compound	space group	case	method	remark	result
triclinic Tl₂Mg₇Zn₁₅Te₂₄	P1	-	HSEsol	-	calculated electronic band gap Eg with SOC included 0.81 eV; density 5.30 g/cm^3; ΔE vs. competing phases 49 meV per atom
MnIrTe	F-43m	(111) surface	r²SCAN	-	surface energy γ 0.92 J m-2
Bi12IrTa2ReO28	P1	(001) surface	r²SCAN	may be polar	surface energy γ 0.62 J m-2
FeCo2Pt6	P-31m	-	r²SCAN	-	magnetic moment 0.00 μB per atom
monoclinic PdRuTe₄	P2₁/c	-	r2SCAN+rVV10	-	magnetic moment 0.00 μB per atom
rhombohedral K₃La₄InSe₈	R3̄m	-	r2SCAN+rVV10	-	magnetic moment 0.00 μB per atom
monoclinic CaTi₃O₇	P2₁/m	-	derived from the study of a defect (r2SCAN, against HSE06's band edges), and from the study of self-trapping (r2SCAN, with the carrier's self-interaction removed)	-	hole-to-proton replacement energy -1.57 eV
monoclinic NaCu₃Zr₂O₆	C2/m	-	r²SCAN	-	mean atomic volume 13.7 Å³/atom
tetragonal KZnAs	P4/nmm	-	r²SCAN	-	formation enthalpy -0.56 eV/atom
tetragonal Zr₂GeO₆	I4₁/a	-	r²SCAN	-	K0 220 GPa
orthorhombic ordered Mg₀.₅Zn₀.₅As₂	P222₁	-	r²SCAN	-	Eb (hydrogenic acceptor) 21.5 meV; acceptor Bohr radius 21.6 angstrom; static permittivity εs in the screened Coulomb potential of a point charge 15.3
orthorhombic Be₂GeSiN₄	Pmc2₁	(110) surface	r²SCAN	-	surface energy γ 2.53 J m-2